* orthorhombic Ga3Ni5 [Cmmm], (110) top surface, in-plane current perpendicular to [001], single crystal, fully diffuse surfaces, setting with a < b: r²SCAN + a Boltzmann size-effect model (remark: not checked against measurements; its bulk resistivity comes from a calculation that missed its lab check) resistivity at 295 K for a film thickness of 5 nm 25.5 μΩ cm, resistivity at 295 K for a film thickness of 10 nm 19.9 μΩ cm, resistivity at 295 K for a film thickness of 20 nm 16.9 μΩ cm
* cubic In2LiRh [Fm-3m], single-crystalline, (110) top surface, I ∥ [1-10], specularity parameter p = 0 at all surfaces: r²SCAN + a Boltzmann size-effect model (remark: not checked against measurements; its bulk resistivity comes from a calculation that missed its lab check) resistivity at 295 K for a film thickness of 5 nm 14.6 μΩ cm, resistivity at 295 K for a film thickness of 10 nm 11.8 μΩ cm, resistivity at 295 K for a film thickness of 20 nm 10.2 μΩ cm
* rutile-type IrO2, single-crystalline, specularity parameter p = 0, average over crystal orientations: r²SCAN + a Boltzmann size-effect model (remark: not checked against measurements; its bulk resistivity comes from a calculation that missed its lab check) resistivity at 295 K for a film thickness of 5 nm 20.4 μΩ cm, resistivity at 295 K for a film thickness of 10 nm 14.9 μΩ cm, resistivity at 295 K for a film thickness of 20 nm 11.9 μΩ cm, resistivity at 295 K for a film thickness of 50 nm 9.99 μΩ cm
* cubic Cu4MgY [F-43m], single-crystalline, (110) top surface, I ∥ [1-10], specularity parameter p = 0 at all surfaces: r²SCAN + a Boltzmann size-effect model (remark: not checked against measurements; its bulk resistivity comes from a calculation that missed its lab check) resistivity at 295 K for a film thickness of 5 nm 30.6 μΩ cm, resistivity at 295 K for a film thickness of 10 nm 21.6 μΩ cm, resistivity at 295 K for a film thickness of 20 nm 17.1 μΩ cm
* epsilon-InNi, (0001) single crystal, in-plane transport perpendicular to [11-20], fully diffuse surface scattering (p = 0): r²SCAN + a Boltzmann size-effect model (remark: not checked against measurements; its bulk resistivity comes from a calculation that missed its lab check) resistivity at 295 K for a film thickness of 5 nm 71.3 μΩ cm, resistivity at 295 K for a film thickness of 10 nm 52.0 μΩ cm, resistivity at 295 K for a film thickness of 20 nm 39.4 μΩ cm
* tetragonal SiTa2 [I4/mcm], (110) single crystal, in-plane transport perpendicular to [001], fully diffuse surface scattering (p = 0): r²SCAN + a Boltzmann size-effect model (remark: not checked against measurements; its bulk resistivity comes from a calculation that missed its lab check) resistivity at 295 K for a film thickness of 5 nm 59.8 μΩ cm, resistivity at 295 K for a film thickness of 10 nm 51.0 μΩ cm, resistivity at 295 K for a film thickness of 20 nm 46.7 μΩ cm
* B31 RhSi, (100) single crystal, in-plane transport perpendicular to [010], fully diffuse surface scattering (p = 0): r²SCAN + a Boltzmann size-effect model (remark: not checked against measurements; its bulk resistivity comes from a calculation that missed its lab check) resistivity at 295 K for a film thickness of 5 nm 83.1 μΩ cm, resistivity at 295 K for a film thickness of 10 nm 75.5 μΩ cm, resistivity at 295 K for a film thickness of 20 nm 71.7 μΩ cm
* orthorhombic GeSc [Cmcm], single-crystalline, (111) top surface, I ∥ [1-10], specularity parameter p = 0 at all surfaces: r²SCAN + a Boltzmann size-effect model (remark: not checked against measurements; its bulk resistivity comes from a calculation that missed its lab check) resistivity at 295 K for a film thickness of 5 nm 79.5 μΩ cm, resistivity at 295 K for a film thickness of 10 nm 58.0 μΩ cm, resistivity at 295 K for a film thickness of 20 nm 47.0 μΩ cm
* rock-salt PSn, (111) single crystal, in-plane transport perpendicular to [10-1], fully diffuse surface scattering (p = 0): r²SCAN + a Boltzmann size-effect model (remark: not checked against measurements; its bulk resistivity comes from a calculation that missed its lab check) resistivity at 295 K for a film thickness of 5 nm 21.1 μΩ cm, resistivity at 295 K for a film thickness of 10 nm 15.0 μΩ cm, resistivity at 295 K for a film thickness of 20 nm 11.8 μΩ cm
* CaCu5-type LaCu5 [P6/mmm], (10-10) top surface, current in that plane and perpendicular to [0001], single crystal with fully diffuse surfaces: r²SCAN + a Boltzmann size-effect model (remark: not checked against measurements; its bulk resistivity comes from a calculation that missed its lab check; the phonons aren't converged) resistivity at 295 K for a film thickness of 5 nm 46.0 μΩ cm, resistivity at 295 K for a film thickness of 10 nm 40.0 μΩ cm, resistivity at 295 K for a film thickness of 20 nm 36.7 μΩ cm
* eta2-AlCu [C2/m], (111) single crystal, in-plane transport perpendicular to [1-10], fully diffuse surface scattering (p = 0): r²SCAN + a Boltzmann size-effect model (remark: not checked against measurements; its bulk resistivity comes from a calculation that missed its lab check) resistivity at 295 K for a film thickness of 5 nm 15.9 μΩ cm, resistivity at 295 K for a film thickness of 10 nm 10.3 μΩ cm, resistivity at 295 K for a film thickness of 20 nm 7.31 μΩ cm
* YPd2Si2 [I4/mmm], (110) top surface, current along [1-11], single crystal with fully diffuse surfaces: r²SCAN + a Boltzmann size-effect model (remark: not checked against measurements; its bulk resistivity comes from a calculation that missed its lab check) resistivity at 295 K for a film thickness of 5 nm 19.2 μΩ cm, resistivity at 295 K for a film thickness of 10 nm 15.5 μΩ cm, resistivity at 295 K for a film thickness of 20 nm 13.5 μΩ cm